Relaxed structures from a DFT study of interstitial H near the interface of Si3N4 on GaN(1-100)

They can include metastable forms and reference structures, such as a clean host or a free molecule. Learned potentials proposed many of the starting structures, and made any amorphous part.

A periodic cell (Ga160H37N300Si100, charge -1), relaxed in HSE06:
597
Lattice="12.7344 10.3688 0 -12.7344 10.3688 0 -0.7444 -0.0573 24.4299" pbc="T T T"
H 7.72 9.907 0.005
Ga -1.781 2.442 0.527
Ga -8.044 12.833 0.476
Ga -1.79 12.806 0.527
Ga 4.687 12.771 0.452
Ga -4.953 12.971 0.461
Ga 7.79 12.952 0.454
N 4.562 14.829 0.529
N -11.297 9.621 0.607
N 1.448 9.594 0.618
Ga 1.488 2.539 0.651
N -1.896 4.456 0.75
N -5.037 4.601 0.699
N 1.332 4.576 0.655
N -1.879 9.683 0.692
N 10.86 9.696 0.7
Ga 1.483 12.874 0.658
N -1.91 14.826 0.748
N 1.295 14.936 0.696
N -5.053 14.983 0.707
N 4.633 4.463 0.782
Ga -8.176 7.739 0.933
Ga -1.881 7.717 0.925
Ga 1.321 7.672 0.908
Ga 4.538 7.674 0.892
N 4.749 9.644 0.852
N -7.991 9.672 0.864
Ga -1.893 18.096 0.932
Ga 1.285 18.062 0.902
Ga -5.011 7.705 0.961
Ga 7.716 7.718 0.987
N -4.957 9.642 0.98
N 7.783 9.658 0.991
Ga -0.174 10.324 1.508
Ga 12.556 10.342 1.518
N -3.389 12.316 1.545
N 9.349 12.321 1.543
N -0.176 1.926 1.55
Ga 2.982 5.138 1.615
Ga -9.693 10.34 1.637
Ga 3.052 10.308 1.635
N -9.641 12.289 1.611
N -6.463 12.343 1.598
N -0.182 12.282 1.551
N 3.108 12.28 1.609
N 6.258 12.347 1.581
Ga 2.953 15.499 1.573
Ga -3.445 5.133 1.735
Ga -0.256 5.136 1.665
Ga -3.371 10.377 1.731
Ga 9.367 10.383 1.739
Ga -3.461 15.507 1.734
Ga -0.292 15.512 1.686
Ga 6.109 15.487 1.683
Ga 6.127 5.152 1.758
N -6.623 7.053 1.837
N -0.297 7.095 1.831
N 2.91 7.084 1.811
Ga -6.505 10.419 1.794
Ga 6.219 10.402 1.791
N -0.31 17.473 1.845
N 2.915 17.451 1.752
N -3.44 7.071 1.873
N 6.113 7.085 1.859
N -3.44 17.447 1.886
Ga -0.2 2.543 3.43
Ga 3.029 2.561 3.45
N -0.199 9.715 3.418
Ga -3.39 12.925 3.444
Ga -0.206 12.906 3.429
Ga 3.029 12.92 3.445
Ga 9.348 12.925 3.442
N 2.975 14.878 3.439
N -0.198 20.088 3.422
N -3.422 4.495 3.546
N -0.23 4.495 3.5
N 2.965 4.509 3.486
N -9.75 9.695 3.475
N 2.986 9.702 3.487
Ga -6.541 12.945 3.461
Ga 6.187 12.932 3.453
N -3.421 14.866 3.55
N -0.237 14.86 3.509
N 6.134 14.873 3.51
Ga -6.599 7.747 3.617
Ga -3.414 7.749 3.641
Ga 2.946 7.738 3.595
Ga -0.242 7.753 3.605
Ga 6.13 7.759 3.631
N -6.56 9.707 3.59
N -3.372 9.712 3.551
N 6.173 9.722 3.599
N 9.366 9.717 3.558
N -6.575 14.88 3.577
Ga -0.248 18.128 3.616
Ga 2.944 18.101 3.567
Ga 9.32 7.752 3.653
N -1.788 1.929 4.389
N 1.404 1.929 4.375
Ga -1.812 5.141 4.449
Ga 1.374 5.141 4.416
Ga 4.544 5.152 4.449
Ga -11.349 10.347 4.38
Ga -8.174 10.349 4.439
Ga -1.763 10.344 4.417
Ga 1.382 10.346 4.38
Ga 10.973 10.348 4.422
Ga 4.558 10.351 4.448
N -8.135 12.298 4.416
N -4.961 12.298 4.421
N -1.79 12.294 4.391
N 1.404 12.301 4.371
N 4.598 12.302 4.417
N 7.77 12.304 4.412
Ga 1.376 15.505 4.399
Ga 4.54 15.518 4.427
Ga -5.012 5.151 4.458
N -8.205 7.104 4.493
N -5.014 7.102 4.526
N -1.822 7.097 4.526
N 1.351 7.1 4.498
N 4.533 7.108 4.516
N 7.723 7.111 4.539
Ga -4.964 10.352 4.469
Ga 7.771 10.355 4.473
Ga -4.998 15.526 4.489
Ga -1.817 15.51 4.457
N -1.821 17.467 4.536
N 1.36 17.465 4.481
Ga 1.39 2.559 6.236
N -11.354 9.7 6.23
N 1.377 9.704 6.233
Ga 1.39 12.927 6.233
Ga -1.793 2.555 6.253
N -5.008 4.515 6.29
N -1.818 4.505 6.29
N 1.378 4.511 6.268
N 4.556 4.521 6.293
Ga -5.008 7.748 6.338
Ga -1.822 7.738 6.336
Ga 1.362 7.743 6.31
Ga -8.189 7.751 6.315
Ga 4.546 7.753 6.329
Ga 7.728 7.752 6.348
N -8.185 9.707 6.27
N -4.976 9.702 6.286
N -1.778 9.698 6.261
N 4.548 9.711 6.278
N 7.758 9.708 6.29
N 10.959 9.699 6.264
Ga -8.156 12.939 6.263
Ga -4.977 12.935 6.273
Ga -1.794 12.921 6.255
Ga 4.577 12.94 6.262
Ga 7.755 12.936 6.267
N -4.996 14.882 6.316
N -1.815 14.872 6.296
N 1.385 14.88 6.253
N 4.556 14.891 6.272
Ga -1.82 18.108 6.344
Ga 1.369 18.109 6.301
N -0.194 1.918 7.189
Ga -3.417 5.141 7.219
Ga -0.215 5.135 7.198
Ga 2.965 5.154 7.209
N -6.604 7.114 7.244
N -3.423 7.095 7.243
N -0.226 7.092 7.225
N 2.95 7.11 7.228
Ga -12.922 10.332 7.187
Ga -9.779 10.346 7.175
Ga -3.375 10.336 7.172
Ga -0.192 10.333 7.188
Ga 2.952 10.348 7.178
Ga 9.361 10.339 7.172
Ga -6.581 10.354 7.164
Ga 6.153 10.356 7.167
N -9.757 12.302 7.187
N -6.571 12.309 7.212
N -3.38 12.29 7.198
N -0.193 12.288 7.189
N 2.977 12.305 7.187
N 6.162 12.312 7.21
N 9.352 12.294 7.193
Ga -6.59 15.528 7.229
Ga -3.41 15.511 7.234
Ga -0.209 15.502 7.194
Ga 2.968 15.522 7.202
Ga 6.141 15.529 7.22
N -3.418 17.465 7.25
N -0.217 17.459 7.221
N 2.955 17.477 7.222
N 6.134 7.115 7.252
Ga -0.191 2.534 9.048
Ga -3.387 2.553 9.047
N -0.214 4.486 9.035
Ga -0.246 7.725 9.045
Ga -9.779 7.754 9.044
Ga 2.951 7.756 9.047
N -9.772 9.711 9.009
N -6.581 9.724 8.976
N -3.388 9.68 8.984
N -0.183 9.682 9.027
N 2.959 9.713 9.012
N 6.153 9.726 8.978
N 9.349 9.682 8.984
Ga -0.19 12.903 9.05
Ga -9.752 12.951 9.032
Ga 2.982 12.952 9.033
N -0.206 14.855 9.033
Ga -0.237 18.093 9.042
N -0.179 20.05 9.024
N -3.441 4.501 9.061
N 2.981 4.531 9.056
Ga -3.448 7.725 9.074
Ga -6.601 7.768 9.074
Ga 6.135 7.769 9.077
Ga -3.385 12.92 9.051
Ga -6.568 12.96 9.066
Ga 6.165 12.962 9.065
N -6.586 14.903 9.068
N -3.434 14.868 9.072
N 2.985 14.902 9.052
N 6.146 14.905 9.06
Ga -3.443 18.095 9.078
Ga -1.827 5.094 9.949
N -1.846 7.048 9.941
N 1.349 7.093 9.946
Ga -4.976 10.35 9.873
Ga -1.8 10.289 9.913
Ga 10.938 10.29 9.908
Ga -8.166 10.4 9.869
Ga 4.567 10.403 9.868
Ga 7.759 10.352 9.869
N -1.837 17.417 9.938
N 1.356 17.461 9.948
N -1.786 1.876 9.969
N 1.419 1.907 9.99
Ga 1.375 5.132 9.961
Ga -5.025 5.155 10.041
Ga 4.575 5.175 10.012
N -8.199 7.128 9.984
N -5.04 7.106 10.037
N 4.534 7.128 9.98
N 7.698 7.106 10.036
Ga -11.335 10.321 9.99
Ga 1.396 10.323 9.992
N -1.784 12.244 9.974
N -4.97 12.313 9.998
N 1.419 12.279 9.994
N 7.763 12.316 9.995
N -8.179 12.359 10.006
N 4.555 12.362 10.007
Ga -5.021 15.523 10.044
Ga -1.818 15.463 9.953
Ga 1.379 15.501 9.963
Ga 4.577 15.544 10.014
N -4.977 9.684 11.64
N 7.759 9.686 11.634
N -8.12 9.779 11.641
N 4.611 9.781 11.64
Ga 1.29 7.736 11.749
N -1.791 9.586 11.694
N 10.948 9.587 11.688
Ga -1.764 2.457 11.827
Ga 1.456 2.522 11.833
N -1.842 4.399 11.752
N 1.4 4.467 11.782
Ga -1.908 7.643 11.763
Ga -8.249 7.823 11.785
Ga 4.482 7.824 11.777
Ga -1.762 12.827 11.831
Ga 1.457 12.894 11.839
N -1.832 14.768 11.755
N 1.405 14.838 11.787
Ga -1.897 18.013 11.759
Ga 1.298 18.103 11.753
N -5.08 4.548 11.905
N 4.604 4.616 11.877
Ga -5.085 7.762 11.895
Ga 7.654 7.763 11.891
N -11.301 9.691 11.853
N 1.429 9.694 11.854
Ga -8.17 13.038 11.868
Ga -4.936 12.963 11.861
Ga 4.564 13.04 11.872
Ga 7.797 12.964 11.858
N -5.076 14.915 11.906
N 4.608 14.988 11.881
Ga -6.51 10.415 12.544
Ga 6.225 10.414 12.538
N -0.307 6.96 12.629
Ga -3.379 10.144 12.628
Ga 9.358 10.145 12.618
N -6.563 12.336 12.645
N 6.172 12.335 12.645
N -0.299 17.33 12.632
N -0.1 1.851 12.747
Ga -0.241 4.961 12.701
N 2.85 7.099 12.693
Ga -12.963 10.246 12.746
Ga -0.237 15.331 12.713
N 2.855 17.47 12.707
Ga -3.408 4.956 12.791
Ga 2.939 5.165 12.757
N -3.47 6.941 12.768
Ga -0.231 10.249 12.752
Ga -9.599 10.332 12.762
Ga 3.134 10.335 12.764
N -3.354 12.103 12.794
N 9.378 12.104 12.789
N -0.098 12.224 12.756
Ga -3.403 15.328 12.789
Ga 2.944 15.536 12.763
N -3.459 17.311 12.752
N -6.735 7.373 12.935
N 6 7.37 12.92
Ga -6.617 5.302 13.044
Ga 6.114 5.297 13.031
N -9.703 12.295 12.973
N 3.032 12.3 12.981
H -6.573 12.514 13.649
H 6.165 12.509 13.649
N -8.893 9.166 14.135
N 3.837 9.16 14.129
H -0.771 9.883 14.143
H -0.764 20.248 14.139
Si -10.064 7.982 14.233
Si 2.664 7.977 14.217
N -3.784 9.196 14.212
N 8.958 9.193 14.195
N -0.331 4.043 14.339
Si -0.305 7.421 14.295
Si 5.45 8.55 14.338
Si -0.296 17.788 14.299
N -3.454 3.876 14.372
N 3.159 4.344 14.406
Si -3.466 7.54 14.445
Si -7.282 8.557 14.353
N -6.367 9.973 14.371
N 6.368 9.965 14.361
N -3.43 14.248 14.369
N -0.325 14.42 14.356
N 3.171 14.721 14.414
Si -3.456 17.907 14.429
Si -3.162 2.187 14.512
Si -0.112 2.384 14.453
Si -3.154 12.56 14.516
Si -0.11 12.761 14.461
N 1.052 8.446 14.604
Si -9.829 13.031 14.643
N 1.057 18.817 14.615
Si 2.907 13.04 14.651
N -1.861 7.513 14.957
N -6.728 15.36 14.97
N 6.013 15.374 14.993
N -1.854 17.878 14.953
N -1.573 1.776 15.117
N -1.568 12.146 15.124
Si -4.864 10.045 15.194
Si 7.872 10.028 15.181
N 1.395 2.141 15.383
N 0.273 6.289 15.418
N 1.395 12.534 15.393
N 0.287 16.657 15.423
H -1.566 0.862 15.549
Si 4.465 4.424 15.516
N -4.324 6.321 15.491
Si 4.473 14.797 15.529
N -4.314 16.683 15.45
H -1.559 11.232 15.556
N -4.153 11.6 15.634
N 8.579 11.583 15.627
N 2.864 7.132 15.668
N 5.564 7.563 15.723
N 2.873 17.527 15.699
Si -0.389 4.827 15.835
N -7.166 7.583 15.752
N -8.469 13.025 15.797
N 4.265 13.031 15.809
Si -3.558 15.055 15.85
Si -3.578 4.674 15.857
H -1.8 7.292 15.943
Si -0.373 15.2 15.858
H -1.802 17.658 15.94
Si -5.985 6.315 16.036
Si 6.76 6.299 15.998
Si 1.267 7.445 16.087
Si 1.268 17.818 16.1
H -5.408 13.888 16.44
N -1.982 4.862 16.505
N 7.683 9.024 16.53
H 7.305 13.882 16.486
N -1.969 15.236 16.523
H 6.713 8.751 16.649
N -5.057 9.062 16.56
Si -8.54 7.122 16.699
Si 4.186 7.114 16.667
H -6.03 8.808 16.689
N -4.493 3.54 16.885
N -10.53 10.468 16.9
N 2.205 10.493 16.873
N -4.486 13.933 16.871
N 4.243 5.371 16.98
N 4.263 15.748 16.988
Si 1.604 1.746 17.129
H 1.551 4.841 17.095
Si 1.605 12.137 17.138
H 1.568 15.238 17.122
N 0.611 4.478 17.2
N 0.63 14.874 17.239
Si 8.628 12.223 17.3
Si -4.094 12.262 17.305
Si -8.325 12.615 17.464
Si 4.414 12.617 17.475
N 0.787 8.028 17.561
H 9.871 9.718 17.65
H -2.852 9.806 17.606
N 0.774 18.382 17.576
N 6.634 6.227 17.807
Si 1.021 9.734 17.841
N -6.138 6.276 17.896
Si -11.716 9.714 17.866
N -0.709 9.952 17.933
N -0.712 20.301 17.947
N 3.82 8.126 18.026
Si 8.48 9.416 17.966
Si -4.228 9.491 17.968
N -7.971 10.975 18.017
N 4.769 10.978 18.028
Si -1.893 5.343 18.118
N -8.89 8.105 18.086
Si -9.319 9.847 18.1
Si 3.408 9.867 18.077
N -9.902 12.892 18.119
N 2.836 12.898 18.137
Si -1.896 15.717 18.139
N 0.212 1.976 18.245
Si 5.399 5.097 18.202
N -7.134 13.664 18.24
N 5.617 13.665 18.235
N -2.661 2.093 18.282
N -1.83 7.035 18.317
N 7.705 11.002 18.302
N -5.022 11.06 18.321
N 0.224 12.374 18.269
N -2.647 12.488 18.29
Si 5.369 15.466 18.255
N -1.867 17.412 18.322
Si -0.655 8.22 18.477
Si -0.675 18.575 18.481
Si -1.257 1.031 18.708
Si 0.328 3.674 18.682
Si -1.245 11.418 18.713
Si 0.357 14.073 18.73
H 2.461 6.129 18.906
H 2.339 16.561 18.857
N -3.417 5.137 18.973
N 8.361 8.025 18.962
N -4.283 8.087 18.966
Si 6.179 10.615 19.039
Si -6.56 10.686 19.042
N -3.418 15.492 18.989
N -1.188 4.203 19.214
N -10.656 9.843 19.238
N 2.07 9.889 19.211
N -1.169 14.595 19.246
Si 6.734 7.431 19.314
Si -5.889 7.532 19.28
Si -2.793 3.511 19.403
Si -3.208 6.846 19.392
Si 3.465 7.072 19.398
N -6.696 9.041 19.43
N 5.974 8.978 19.437
Si -2.777 13.889 19.429
Si -3.252 17.21 19.397
Si 3.419 17.371 19.416
N 4.96 6.041 19.659
N 4.764 16.226 19.713
Si 2.746 2.945 19.825
N 1.518 4.17 19.838
H -5.228 4.347 19.898
Si 5.794 13.131 19.903
Si -6.993 13.212 19.938
Si 2.752 13.261 19.859
N 1.561 14.543 19.916
H -5.2 14.693 19.868
N -0.13 8.398 20.073
N -0.15 18.734 20.085
H 5.3 8.949 20.199
H -7.38 8.961 20.176
N -1.691 10.83 20.365
N 11.042 10.82 20.365
Si -11.254 8.927 20.523
Si 1.506 8.973 20.52
N 6.005 11.536 20.512
N -6.824 11.598 20.516
N 4.312 13.639 20.49
N -8.466 13.837 20.463
N -5.761 14.216 20.575
N 6.959 14.197 20.586
N -9.923 7.826 20.816
N 2.861 7.934 20.769
N -3.281 2.827 20.934
H -0.659 3.354 20.954
N -2.761 6.885 21.008
N -5.857 7.233 21.001
N -10.577 12.215 20.977
N 2.124 12.19 21.006
N -3.281 13.209 20.954
H -0.652 13.713 20.982
N -2.776 17.274 21.008
Si 4.764 4.994 21.095
N 6.922 7.234 21.058
Si 4.774 15.164 21.112
H -2.053 6.177 21.211
Si -0.843 9.52 21.173
H -2.049 16.583 21.202
Si -0.861 19.875 21.173
Si 1.694 5.038 21.34
H -5.768 6.271 21.284
H 7.141 6.293 21.349
H 2.794 11.538 21.388
H -9.891 11.587 21.372
N -0.618 2.522 21.531
Si 1.743 15.338 21.472
Si -2.104 1.708 21.555
Si -2.117 12.076 21.565
N -0.633 12.887 21.568
N 3.283 5.548 21.664
N -12.038 9.788 21.807
N 0.711 9.811 21.807
Si -4.725 13.622 21.882
Si 8.023 13.594 21.881
N 3.345 15.571 21.881
Si 0.987 2.343 22.121
N 1.05 6.415 22.218
Si 0.962 12.666 22.163
Si -6.861 11.39 22.315
Si 5.884 11.369 22.306
Si 2.675 7.217 22.38
Si -2.942 7.824 22.386
Si -5.789 8.267 22.444
N 1.157 16.745 22.366
Si -2.96 18.204 22.394
H -1.173 3.883 22.478
Si 6.948 8.276 22.471
N -1.749 9.058 22.526
H -1.187 14.27 22.482
Si 2.614 17.813 22.507
N -1.754 19.427 22.536
N 1.217 3.967 22.555
N -4.211 9.025 22.649
N 8.522 9.047 22.676
N -6.983 9.585 22.667
N 5.752 9.588 22.678
N 1.201 14.274 22.663
N 5.578 15.217 22.682
N -7.219 15.262 22.664
N -4.288 4.595 22.858
N -1.29 4.826 22.86
N -5.623 12.483 22.908
N 7.117 12.467 22.909
N -4.326 14.996 22.863
N -1.299 15.213 22.867
H 3.427 3.615 23.114
N 2.723 9.103 23.103
N -10.042 9.179 23.107
N -2.597 11.683 23.202
N 10.151 11.693 23.197
N -8.286 11.604 23.343
N 4.43 11.607 23.31
Si 0.338 5.216 23.359
Si -2.892 10.013 23.387
Si 1.277 10.036 23.38
Si 9.844 10.024 23.395
Si -11.501 10.099 23.376
Si 0.319 15.551 23.429
Si 4.071 15.654 23.433
N 1.059 1.416 23.541
Si 3.921 4.988 23.465
Si -5.74 5.327 23.522
Si -8.538 9.91 23.543
Si 4.176 9.895 23.525
Si -5.812 15.717 23.527
Si -2.781 5.149 23.577
N -5.836 7.024 23.644
N 1.068 11.731 23.57
Si -2.808 15.531 23.577
N -2.833 6.812 23.728
N -8.995 6.916 23.681
N 6.873 7.047 23.676
N -2.848 17.193 23.735
N 3.533 6.664 23.762
H 0.093 6.804 24.063
H 0.008 17.184 24.082
H -5.764 9.843 24.427
